Calculated properties

| Compound | Space group | Case | Theory | Result |
|---|---|---|---|---|
| cubic In3S4 | Fd-3m | +2% equibiaxial strain in (001) | r2SCAN | D_calc 4.609 g/cm³; average nearest-neighbor distance ⟨dNN⟩ 2.594 Å; minimum first-shell distance around S 2.572 Å; longest center-to-vertex distance in the S coordination polyhedron 2.695 Å; strain perpendicular to the (001) plane -3.015 % |
| trigonal Cr5W4 | P-3m1 | - | r2SCAN | D_calc 13.66 g/cm³; average nearest-neighbor distance ⟨dNN⟩ 2.559 Å; cell length a 4.238 Å; c-axis lattice parameter 7.777 Å; average distance from the Cr site to its 8 nearest neighbors 2.588 Å |
| orthorhombic CuAgF2 | Pmma | - | r2SCAN | D_calc 6.970 g/cm³; average nearest-neighbor distance ⟨dNN⟩ 2.352 Å; cell length a 6.538 Å; unit cell dimension b 2.996 Å; c-axis lattice parameter 5.094 Å; average distance from the Cu site to its 6 nearest neighbors 2.368 Å |
| tetragonal Nb2Pt | P4/nmm | - | r2SCAN | D_calc 12.24 g/cm³; average nearest-neighbor distance ⟨dNN⟩ 2.740 Å; cell length a 3.352 Å; c-axis lattice parameter 9.199 Å; average distance from the Pt site to its 14 nearest neighbors 2.979 Å |